PBE+D3(BJ) gives Hf2 S6 Zr1 in No. 12 a softest optical mode frequency at q = 0 (negative if unstable) of 55.74 1/cm.

LDA gives the (1 0 0) surface plane of zinc metasilicate in No. 12 (slab thickness = 17.6 Å) an E_surf of 2.0 J m-2.

MACE-MPA-0 (machine-learned potential) predicts that Al5 In2 in No. 166 has a softest optical mode frequency at q = 0 (negative if unstable) of 28.42 1/cm.

rev-vdW-DF2 gives an isolated sheet of nickel metavanadate in No. 12 (2-layer) an E_vac − E_VBM of 6.5 eV.